Calculated properties

gas-phase dissociation Ta(NEt)I3⁻ → Ta(NEt)I2⁻ + I by ωB97M-V//ωB97X-D3(BJ) (remark: not checked against measurements; a ground state's spin is unsure) -> E_diss at 0 K 3.55 eV